{"compound": "Sr3Pb5O8", "space_group": "Cm", "method": "rev-vdW-DF2", "harmonic average of the effective mass of holes over crystal directions [m_e]": 0.429}
{"compound": "Bi5SbTe8S", "space_group": "Cm", "method": "rev-vdW-DF2", "harmonic average of the effective mass of holes over crystal directions [m_e]": 0.258, "mixing energy relative to Bi5SbTe9 and Bi5SbS9 in the Cm structure [meV atom⁻¹]": 11.29}
{"compound": "MgSiPAs", "space_group": "Cc", "method": "mTASK", "harmonic average of the effective mass of holes over crystal directions [m_e]": 0.380}
{"compound": "AgMnBr3", "space_group": "C2/m", "method": "HISS", "harmonic average of the effective mass of holes over crystal directions [m_e]": 1.075, "maximum local spin moment [Bohr magnetons]": 4.709}
{"compound": "La2HFCl4", "space_group": "C2/m", "method": "PBEsol+D3(BJ)", "remark": "doubtful", "harmonic average of the effective mass of holes over crystal directions [m_e]": 4.164}
{"compound": "ScPbIO6", "space_group": "P312", "method": "LDA", "harmonic average of the effective mass of holes over crystal directions [m_e]": 0.646}
{"compound": "InAlGa3BP6", "space_group": "Cm", "method": "r2SCAN-L", "harmonic average of the effective mass of holes over crystal directions [m_e]": 0.268}
{"compound": "RbAgAu2Se2", "space_group": "C2/m", "method": "PBEsol", "harmonic average of the effective mass of holes over crystal directions [m_e]": 0.400, "Voigt–Reuss–Hill shear modulus [GPa]": 7.74, "Hill Young's modulus EH [GPa]": 19.75, "largest normal-mode wavenumber at the simulation cell's Brillouin-zone center [cm-1]": 253.9, "mixing energy relative to RbAg3Se2 and RbAu3Se2 in the P-3m1 structure [meV atom⁻¹]": -13.62, "Poisson's ratio (Voigt–Reuss–Hill average)": 0.275}
{"compound": "SnGeS2Se2", "space_group": "P2_1/m", "system": "nanosheet, 3 layers", "method": "EV93", "harmonic average of the effective mass of holes over crystal directions [m_e]": 0.510}
{"compound": "Ag3Sc2AlO6", "space_group": "C2/m", "method": "LDA", "remark": "doubtful", "harmonic average of the effective mass of holes over crystal directions [m_e]": 2.165}
{"compound": "Na2Pb2S3", "space_group": "C2/m", "method": "GAM", "remark": "doubtful", "harmonic average of the effective mass of holes over crystal directions [m_e]": 0.549}
{"compound": "Sr5N2S2", "space_group": "C2/m", "method": "r²SCAN", "harmonic average of the effective mass of holes over crystal directions [m_e]": 2.308, "Voigt–Reuss–Hill shear modulus [GPa]": 26.36, "Hill Young's modulus EH [GPa]": 67.73, "Poisson's ratio (Voigt–Reuss–Hill average)": 0.285, "longitudinal sound velocity vl (polycrystalline) [km s⁻¹]": 4.760, "polycrystalline shear wave velocity [km s⁻¹]": 2.611}
{"compound": "ZrTiS4", "space_group": "P2/m", "system": "sheet, 2 layers", "method": "r2SCAN+D3(BJ)", "harmonic average of the effective mass of holes over crystal directions [m_e]": 0.231}
{"compound": "Pb5S2I6", "space_group": "C2/m", "method": "r2SCAN+rVV10", "harmonic average of the effective mass of holes over crystal directions [m_e]": 0.769}
{"compound": "MoSeTe", "space_group": "Pnnm", "method": "r²SCAN", "harmonic average of the effective mass of holes over crystal directions [m_e]": 1.250}
{"compound": "CsPdBr3", "space_group": "C2/c", "method": "N12", "remark": "doubtful", "harmonic average of the effective mass of holes over crystal directions [m_e]": 3.595}
{"compound": "CaOBr", "space_group": "C2/m", "system": "nanosheet, 1 layer", "method": "r²SCAN", "remark": "doubtful", "harmonic average of the effective mass of holes over crystal directions [m_e]": 0.905}
{"compound": "CaCu2GeS4", "space_group": "I-42m", "method": "r²SCAN", "harmonic average of the effective mass of holes over crystal directions [m_e]": 0.895}
{"compound": "Zr4SeS7", "space_group": "R3m", "method": "mTASK", "harmonic average of the effective mass of holes over crystal directions [m_e]": 0.694}
{"compound": "Cs2PbF2Cl2", "space_group": "I4/mmm", "method": "MS-B86bl", "harmonic average of the effective mass of holes over crystal directions [m_e]": 0.665}
{"compound": "InGaSSe", "space_group": "P3m1", "system": "sheet, 2 layers", "method": "PBEsol+D3(BJ)", "harmonic average of the effective mass of holes over crystal directions [m_e]": 3.314}
{"compound": "SrMg5Se2S4", "space_group": "C2", "method": "LDA", "harmonic average of the effective mass of holes over crystal directions [m_e]": 0.471}
{"compound": "RbAuSeS2", "space_group": "C2/c", "method": "LDA", "harmonic average of the effective mass of holes over crystal directions [m_e]": 1.212}
{"compound": "K2AuAgO4", "space_group": "Amm2", "method": "r2SCAN+D3(BJ)-ATM", "remark": "doubtful", "harmonic average of the effective mass of holes over crystal directions [m_e]": 2.449}